DFT results

Formula  Space group  System  Theory  Remark  Result
GaBNP  P-6m2  +1.6% uniaxial strain along [11-20]  PBE+D3(BJ)  -  E<sub>strain</sub> 4.187 meV atom⁻¹; stress along the uniaxial loading direction (positive for tension) 5.683 GPa
Al<sub>7</sub>Te<sub>10</sub>  R32  under biaxial strain of +1% in the (10-10) plane, other dimensions fixed  PET-OMat-S (machine-learned potential)  -  E<sub>strain</sub> 0.783 meV atom⁻¹; mean in-plane stress (negative in compression) 0.336 GPa
TiCuSn  P63mc  +4.5% shear strain between [1-100] and [11-20]  MACE-MPA-0 (machine-learned potential)  -  E<sub>strain</sub> 6.552 meV atom⁻¹; shear stress σ<sub>s</sub> 2.716 GPa
TiO2-II  Pbcn  -1.5% uniaxial strain along [001]  SevenNet-l3i5+D3(BJ) (machine-learned potential)  -  E<sub>strain</sub> 1.631 meV atom⁻¹; stress along the uniaxial loading direction (positive for tension) -3.346 GPa
CuAu-I GaAlAs<sub>2</sub>  -  biaxial ε<sub>∥</sub> = +2%, (001) plane  DFT-PBEsol  -  E<sub>strain</sub> 5.982 meV atom⁻¹; mean in-plane stress (negative in compression) 2.061 GPa
silica (SiO<sub>2</sub>)  P6<sub>2</sub>22  biaxial ε<sub>∥</sub> = -1%, (0001) plane  BKS (force field)  -  E<sub>strain</sub> 1.359 meV atom⁻¹; mean in-plane stress (negative in compression) -1.577 GPa
PtIrSi<sub>2</sub>  Pmn2<sub>1</sub>  biaxial ε<sub>∥</sub> = +1%, (001) plane  PET-OMat-S (machine-learned potential)  -  E<sub>strain</sub> 3.256 meV atom⁻¹; mean in-plane stress (negative in compression) 3.488 GPa
Al2PAs  R3m  +1% biaxial strain in the (0001) plane, other dimensions held  PET-MAD-S 1.6 (machine-learned potential)  -  E<sub>strain</sub> 2.512 meV atom⁻¹; mean in-plane stress (negative in compression) 1.785 GPa
Pb<sub>4</sub>C<sub>3</sub>Ge  P-43m  -1.5% strain applied along the [110] axis  PET-MAD-S 1.6 (machine-learned potential)  -  E<sub>strain</sub> 1.343 meV atom⁻¹; stress along the uniaxial loading direction (positive for tension) -1.346 GPa
Cs4SeS4  P-43m  +1.5% biaxial strain in the (111) plane  PBEsol+D3(BJ)  -  E<sub>strain</sub> 1.272 meV atom⁻¹; mean in-plane stress (negative in compression) 0.375 GPa
βII-lithium orthovanadate  -  +1.6% strain applied along the [010] axis  SevenNet-0 (machine-learned potential)  -  E<sub>strain</sub> 0.634 meV atom⁻¹; stress along the uniaxial loading direction (positive for tension) 1.155 GPa
rock-salt strontium oxide  Fm-3m  +1% strain applied along the [001] axis  CHGNet 0.3.0 (machine-learned potential)  -  E<sub>strain</sub> 0.463 meV atom⁻¹; stress along the uniaxial loading direction (positive for tension) 0.895 GPa
Zr<sub>3</sub>N<sub>2</sub>O<sub>3</sub>  Cmc2<sub>1</sub>  biaxial ε<sub>∥</sub> = +1%, (100) plane  DFT-PBEsol  -  E<sub>strain</sub> 2.266 meV atom⁻¹; mean in-plane stress (negative in compression) 2.721 GPa
CoPt<sub>2</sub>NiSi<sub>4</sub>  Pm  biaxial ε<sub>∥</sub> = -3%, (010) plane  rev-vdW-DF2  -  E<sub>strain</sub> 16.75 meV atom⁻¹; mean in-plane stress (negative in compression) -7.065 GPa
Li2CdSiTe4  I-4  +4.5% shear strain between [100] and [001]  DFT-HSE06  doubtful: it includes the strain energy of another functional's geometry  E<sub>strain</sub> 3.411 meV atom⁻¹
Ge2Si3  R3m  +3.6% shear strain between [11-20] and [0001]  Tersoff (force field)  -  E<sub>strain</sub> 4.231 meV atom⁻¹; shear stress σ<sub>s</sub> 1.784 GPa
GeBi<sub>2</sub>Se<sub>2</sub>Te<sub>2</sub>  -  2D sheet, ΔL/L<sub>0</sub> = +2% along the in-plane direction orthogonal to a shortest lattice vector, other dimensions clamped  DFT-PBE  -  E<sub>strain</sub> 2.085 meV atom⁻¹; σ<sub>2D</sub> (uniaxial, tensile positive) 1.584 N/m
ScVSi<sub>2</sub>  Pmc2<sub>1</sub>  +4.5% strain applied along the [001] axis  PET-MAD-S 1.6 (machine-learned potential)  -  E<sub>strain</sub> 13.02 meV atom⁻¹; stress along the uniaxial loading direction (positive for tension) 6.406 GPa
Hf<sub>3</sub>CrC<sub>2</sub>N<sub>2</sub>  P4mm  under biaxial strain of +1% in the (001) plane, other dimensions fixed  DFT-PBE  doubtful  E<sub>strain</sub> 4.026 meV atom⁻¹
GeSi<sub>7</sub>  R3m  biaxial ε<sub>∥</sub> = -0.8%, (0001) plane  PET-OMat-S (machine-learned potential)  -  E<sub>strain</sub> 1.659 meV atom⁻¹; mean in-plane stress (negative in compression) -1.623 GPa
IrAl<sub>5</sub>  R-3c  under biaxial strain of +1.6% in the (0001) plane, other dimensions fixed  PET-OMat-S (machine-learned potential)  -  E<sub>strain</sub> 6.628 meV atom⁻¹; mean in-plane stress (negative in compression) 4.108 GPa
Mg<sub>3</sub>ZnO<sub>4</sub>  Pm-3m  +2.4% strain applied along the [111] axis  RPBE  -  E<sub>strain</sub> 4.923 meV atom⁻¹; stress along the uniaxial loading direction (positive for tension) 6.742 GPa
BN  Fmm2  -3% uniaxial strain along [001]  rev-vdW-DF2  -  E<sub>strain</sub> 22.07 meV atom⁻¹; stress along the uniaxial loading direction (positive for tension) -26.47 GPa
CoPd<sub>2</sub>NiGe<sub>4</sub>  Pm  +1.5% strain applied along the [001] axis  SevenNet-0 (machine-learned potential)  doubtful: it relaxed to a cell whose proportions differ from the given one's by over 8%  E<sub>strain</sub> 0.622 meV atom⁻¹; stress along the uniaxial loading direction (positive for tension) 0.910 GPa